1. aniline adsorbed on bare rutile TiO2(110), non-dissociative adsorption, θ = 0.87 nm⁻²: r²SCAN+rVV10 shortest N(adsorbate)-Ti(surface) bond length 2.30 Å, shortest N-H···O hydrogen bond length, from adsorbate H to acceptor O 2.13 Å, largest C-N bond length change upon adsorption 0.040 Å, largest N-H bond length change upon adsorption 0.017 Å
2. NO adsorbed on TiN(111), with a full layer of NH in the places of the next N, coverage 1.08 per nm², intact: RPBE (remark: an idealized termination; a bond of the surface opens) shortest N(adsorbate)-Ti(surface) bond length 1.93 Å
3. EtNH2 adsorbed on bare C54-TiSi2(001), non-dissociative adsorption, θ = 0.64 nm⁻²: r²SCAN+rVV10 (remark: the thin slab distorts; the surface is metastable, as it has a lower form) shortest N(adsorbate)-Ti(surface) bond length 2.24 Å, largest C-N bond length change upon adsorption 0.016 Å